Within ensemble Monte Carlo (on r²SCAN's valleys corrected by HSE06), LiBeP (P63mc, #186) is found to have a fall of the electrons' velocity between the field of its maximum and twice that field of 10 %, a maximum drift velocity of electrons of 1.22 10⁷ cm/s, a field at which electrons reach 90% of their maximum velocity of 210 kV/cm, an electron mobility along the field by Monte Carlo of 140 cm²/(V s), a mean energy of electrons at 100 kV/cm of 0.057 eV and a mean velocity of electrons over their first 50 nm at 100 kV/cm of 0.79 10⁷ cm/s. Within ensemble Monte Carlo (on r²SCAN's valleys corrected by HSE06), MgGa2Se2S2 (C2, #5) is found to have a fall of the electrons' velocity between the field of its maximum and twice that field of 32 %, a maximum drift velocity of electrons of 1.47 10⁷ cm/s, a field at which electrons reach 90% of their maximum velocity of 63 kV/cm, an electron mobility along the field by Monte Carlo of 330 cm²/(V s), a field at the electrons' peak velocity of 86 kV/cm and a mean energy of electrons at 100 kV/cm of 0.278 eV. wurtzite GaP was studied in ensemble Monte Carlo (on r²SCAN's valleys corrected by HSE06), where its fall of the electrons' velocity between the field of its maximum and twice that field equals 8 %, its maximum drift velocity of electrons equals 1.01 10⁷ cm/s, its field at which electrons reach 90% of their maximum velocity equals 90 kV/cm, its electron mobility along the field by Monte Carlo equals 1100 cm²/(V s), its mean energy of electrons at 20 kV/cm equals 0.115 eV and its mean velocity of electrons over their first 50 nm at 20 kV/cm equals 0.63 10⁷ cm/s. InAsSe (Pnma, #62) was studied in ensemble Monte Carlo (on r²SCAN's valleys corrected by HSE06), where its fall of the electrons' velocity between the field of its maximum and twice that field equals 20 %, its maximum drift velocity of electrons equals 1.13 10⁷ cm/s, its field at which electrons reach 90% of their maximum velocity equals 21 kV/cm, its electron mobility along the field by Monte Carlo equals 670 cm²/(V s), its mean energy of electrons at 100 kV/cm equals 0.574 eV and its mean velocity of electrons over their first 50 nm at 100 kV/cm equals 2.20 10⁷ cm/s. MgCd2PI3 (Pm) was studied in ensemble Monte Carlo (on r²SCAN's valleys corrected by HSE06), where its fall of the electrons' velocity between the field of its maximum and twice that field equals 30 %, its maximum drift velocity of electrons equals 1.16 10⁷ cm/s, its field at which electrons reach 90% of their maximum velocity equals 43 kV/cm, its electron mobility along the field by Monte Carlo equals 270 cm²/(V s), its field at the electrons' peak velocity equals 58 kV/cm and its mean energy of electrons at 100 kV/cm equals 0.583 eV. Within ensemble Monte Carlo (on r²SCAN's valleys corrected by HSE06), gamma-GaSe (R3m) is found to have a fall of the electrons' velocity between the field of its maximum and twice that field of 11 %, a maximum drift velocity of electrons of 0.69 10⁷ cm/s, a field at which electrons reach 90% of their maximum velocity of 46 kV/cm, an electron mobility along the field by Monte Carlo of 350 cm²/(V s), a mean energy of electrons at 100 kV/cm of 0.216 eV and a mean velocity of electrons over their first 50 nm at 100 kV/cm of 0.84 10⁷ cm/s. Within ensemble Monte Carlo (on r²SCAN's valleys corrected by HSE06), KInP2 (P21, #4) (remark: with couplings borrowed from higher states) is found to have a fall of the electrons' velocity between the field of its maximum and twice that field of 12 %, a maximum drift velocity of electrons of 0.69 10⁷ cm/s, a field at which electrons reach 90% of their maximum velocity of 100 kV/cm, an electron mobility along the field by Monte Carlo of 93 cm²/(V s), a mean energy of electrons at 100 kV/cm of 0.086 eV and a mean velocity of electrons over their first 50 nm at 100 kV/cm of 0.61 10⁷ cm/s. Within ensemble Monte Carlo (on r²SCAN's valleys corrected by HSE06), SnO (Pmn21) (remark: with couplings borrowed from higher states) is found to have a fall of the electrons' velocity between the field of its maximum and twice that field of 17 %, a maximum drift velocity of electrons of 1.68 10⁷ cm/s, a field at which electrons reach 90% of their maximum velocity of 91 kV/cm, an electron mobility along the field by Monte Carlo of 360 cm²/(V s), a mean energy of electrons at 300 kV/cm of 0.290 eV and a mean velocity of electrons over their first 50 nm at 300 kV/cm of 1.57 10⁷ cm/s. orthorhombic SiS2 was studied in ensemble Monte Carlo (on r²SCAN's valleys corrected by HSE06) (remark: with couplings borrowed from higher states), where its fall of the electrons' velocity between the field of its maximum and twice that field equals 11 %, its maximum drift velocity of electrons equals 0.88 10⁷ cm/s, its field at which electrons reach 90% of their maximum velocity equals 270 kV/cm, its electron mobility along the field by Monte Carlo equals 96 cm²/(V s), its mean energy of electrons at 100 kV/cm equals 0.054 eV and its mean velocity of electrons over their first 50 nm at 100 kV/cm equals 0.53 10⁷ cm/s.